* HfNbN2 in Pbcm, No. 57: r2SCAN+SOC DOS within ~0.4 eV of E_F 0.297 states/eV per atom